According to r2SCAN, the (331) surface of Ti2VIn (Fm-3m) has a work function of 4.0 eV.